Computed values

compound; symmetry; method; result
NaCrP2S6; P21/c; DFT (r2SCAN); "K/G 1.82; longitudinal sound velocity 3.53 km s⁻¹; transverse sound velocity 1.99 km s⁻¹; Debye sound velocity vD 2.21 km s⁻¹; θD 232 K; minimum lattice thermal conductivity κ_min 0.52 W/(m·K)"
C5H4NBr3; C2/m; hybrid DFT (HSE06); computed band gap 3.2 eV